Mg₃HgO₄ [Cmmm], -0.75% biaxial strain in the (100) plane by GGA-PBE (remark: doubtful) => total (electronic + ionic) dielectric constant 22.8
Al₂BN₃ [P3m1] by GGA-PBEsol => total (electronic + ionic) dielectric constant 10.9
Na3Cl2Br [P-6m2], +3% biaxial strain in the (0001) plane, other dimensions held by GGA-PBEsol => total (electronic + ionic) dielectric constant 7.9
NaLi₂H₃ [P-3m1] by GGA-PBEsol => total (electronic + ionic) dielectric constant 12.5
BaSrF₄ [P4/mmm] by GGA-PBEsol => total (electronic + ionic) dielectric constant 7.7
Mg₃P₂ (trimagnesium diphosphide) [P-3m1], +1% biaxial strain in the (0001) plane, other dimensions held by GGA-PBEsol => total (electronic + ionic) dielectric constant 22.6
rock salt magnesia, +1% biaxial strain in the (001) plane by GGA-PBEsol => total (electronic + ionic) dielectric constant 10.5; vs lab value: unstrained MgO (cubic, Fm-3m): static permittivity 9.65 (298 K)
RbKS₃ [Cmc2₁], +1.5% uniaxial strain along [001] by GGA-PBEsol => total (electronic + ionic) dielectric constant 7.4
SnGeSi₂O₈ [Immm], +3% shear strain between [001] and [100] by GGA-PBEsol => total (electronic + ionic) dielectric constant 14.4
Sr₂CaF₆ [Immm], at 10 GPa by GGA-PBEsol => total (electronic + ionic) dielectric constant 6.1
InAlN₂ [P3m1], +2% biaxial strain in the (11-20) plane by GGA-PBEsol (remark: doubtful) => total (electronic + ionic) dielectric constant 11.6
Sn₃S₂Se₄ [R3], at 2 GPa by PBE+D3(BJ) (remark: doubtful) => total (electronic + ionic) dielectric constant 21.7
defect chalcopyrite mercury gallium sulfide [I-4], -1% uniaxial strain along [001] by GGA-PBEsol => total (electronic + ionic) dielectric constant 11.6
Hf₃TiO₈ [P-43m] by GGA-PBE => total (electronic + ionic) dielectric constant 31.5
YScAlN3 [P3m1], on the lattice of YScGaN3 by GGA-PBE => total (electronic + ionic) dielectric constant 53.0
GaAlN₂ [P3m1], +3% biaxial strain in the (0001) plane by GGA-PBEsol => total (electronic + ionic) dielectric constant 10.3
rock-salt RbCl [Fm-3m] by PBE+D3(BJ) => total (electronic + ionic) dielectric constant 5.1; vs lab value: static permittivity 4.92 (298 K)
GaAl₇N₈ [Pm] by GGA-PBE => total (electronic + ionic) dielectric constant 9.0
Sc₃Al₂InN₆ [P31m], on the lattice of Ga3Al2InN6 by GGA-PBEsol => total (electronic + ionic) dielectric constant 10.8
alpha-trisilicon tetranitride, -3.6% biaxial strain in the (0001) plane by GGA-PBEsol => total (electronic + ionic) dielectric constant 8.3; vs lab value: unstrained Si3N4 (α, P31c): static permittivity 7.68 (CVD, at 35 GHz, density 3.15 g/cm3)
ScGaN₂ [P3m1] by GGA-PBE => total (electronic + ionic) dielectric constant 13.3
wurtzite AlN [P63mc], at 10 GPa by GGA-PBE => total (electronic + ionic) dielectric constant 8.3; vs lab value: AlN (wurtzite, P63mc) at ambient pressure: static permittivity 8.8
Na₂HgO₂ [I4/mmm], +2.4% biaxial strain in the (001) plane, other dimensions held by GGA-PBE => total (electronic + ionic) dielectric constant 8.2
low quartz (silicon dioxide), -3.6% uniaxial strain along [0001] by GGA-PBE => total (electronic + ionic) dielectric constant 4.6; vs lab value: unstrained SiO2 (quartz, P3121): static permittivity 4.5 (approximate)